DFT results

Calculations on ordered ZrS$_{1.5}$Te$_{0.5}$ (space group #5) with GLLB-SC yield a calculated E$_g$ of 2.48 eV.